According to r2SCAN meta-GGA, Y$_2$Au$_2$ZnHg$_2$ [P-1] (remark: doubtful: a label or description may not fit the structure that was computed) has a density of states within about 0.4 eV of the Fermi energy of 0.512 states/eV per atom and a relative energy vs. Cm ordering of -5.549 meV atom⁻¹. At the DFT (PBEsol) level, Pd$_2$Ni [I4/mmm] (AFM stacking of FM (001) layers) shows a density of states within about 0.4 eV of the Fermi energy of 1.568 states/eV per atom, a largest local spin magnetic moment μ$_{spin}$ of 0.838 μ_B and a ΔE relative to the ferromagnetic (FM) start of 26.71 meV per Ni atom. According to r2SCAN meta-GGA, Li$_2$Ti$_3$TaO$_8$ [P4$_3$32] has a density of states within about 0.4 eV of the Fermi energy of 0.440 states/eV per atom, a polycrystalline shear modulus in the Voigt-Reuss-Hill approximation of 63.19 GPa, a modulus of elasticity (Hill average) of 163.9 GPa, an elastic stiffness coefficient c$_{11}$ of 198.8 GPa, an elastic stiffness coefficient c$_{12}$ of 102.4 GPa and an elastic stiffness coefficient c$_{44}$ of 75.74 GPa. At the r2SCAN meta-GGA level, ScPd$_2$Ni [P4/mmm] (AFM stacking of FM (001) layers) shows a density of states within about 0.4 eV of the Fermi energy of 0.856 states/eV per atom and a largest local spin magnetic moment μ$_{spin}$ of 0.000 μ_B. At the DFT-LDA level, Zn$_2$SnAs$_3$ [Cm] (ordered, space group Cm) shows a density of states within about 0.4 eV of the Fermi energy of 0.370 states/eV per atom. According to LDA (VWN), TaCu$_3$Al$_2$ [P6$_3$/mmc] has a density of states within about 0.4 eV of the Fermi energy of 0.357 states/eV per atom. At the DFT-LDA level, RbFeI$_3$ [P6$_3$/mmc] (uudd state) shows a density of states within about 0.4 eV of the Fermi energy of 0.736 states/eV per atom, a largest local spin magnetic moment μ$_{spin}$ of 3.285 μ_B and a total energy with respect to the ferromagnetically initialised state of -1.504 meV per Fe atom. According to BLYP, Au$_3$Ni$_5$ [I-4m2] (moments aligned ferromagnetically) has a density of states within about 0.4 eV of the Fermi energy of 1.459 states/eV per atom, a spin polarisation near the Fermi level of -48.07 % and a largest local spin magnetic moment μ$_{spin}$ of 0.495 μ_B. At the TASK level, Zr$_2$Ti$_5$C$_3$N$_4$ [R3m] (+2.4% (0001) biaxial strain) shows a density of states within about 0.4 eV of the Fermi energy of 0.305 states/eV per atom. According to DFT (PBEsol), FeGaO$_4$ [I4$_1$md] (-0.8% (001) biaxial strain) has a density of states within about 0.4 eV of the Fermi energy of 0.339 states/eV per atom, a largest local spin magnetic moment μ$_{spin}$ of 1.990 μ_B, an energy relative to the unstrained structure of 1.353 meV atom⁻¹ and an average in-plane stress (σ$_{xx}$ + σ$_{yy}$)/2 (tensile > 0) of -2.918 GPa. At the N12 level, Ta$_7$Zn$_6$ [R-3m] shows a density of states within about 0.4 eV of the Fermi energy of 0.522 states/eV per atom. At the SCAN+rVV10 level, IrC$_4$N$_2$H$_4$Br$_2$ [Cmmm] (remark: doubtful: a missing or small moment may come from starting with too little spin, or none) shows a density of states within about 0.4 eV of the Fermi energy of 0.231 states/eV per atom. At the DFT-LDA level, W$_3$GaC$_2$ [P6$_3$/mmc] shows a density of states within about 0.4 eV of the Fermi energy of 0.602 states/eV per atom. At the r2SCAN meta-GGA level, Sr$_4$Ni$_5$Pd$_3$Sn$_2$Ge$_6$ [Fmm2] (with the lattice vectors of Sr$_4$Pd$_3$Au$_5$Sn$_2$Ge$_6$) shows a density of states within about 0.4 eV of the Fermi energy of 0.585 states/eV per atom. According to r2SCAN meta-GGA, In$_2$Au$_4$BiSb [Amm2] (+1.6% [010] uniaxial strain) has a density of states within about 0.4 eV of the Fermi energy of 0.375 states/eV per atom and an axial stress under uniaxial loading (tensile positive) of 0.167 GPa. According to r2SCAN-L, La$_4$PdPt$_3$Si$_4$ [P1] (ordered, space group Cm) has a density of states within about 0.4 eV of the Fermi energy of 0.641 states/eV per atom.